DFT results

Compound  Symmetry  Case  Theory  PBE-optimized volume [Å^3/atom]  PBE formation energy [eV atom⁻¹]  Maximum atomic magnetic moment (PBE) [μB]
cubic ZnCu2O4  Fd-3m  compare: mixture  DFT-PBE  10.57  -0.664  0.89